DFT results

According to LAK, CuFeS2 in I-42d (remark: without LO-TO splitting) has an ω$_{max}$(Γ) of 352 cm⁻¹.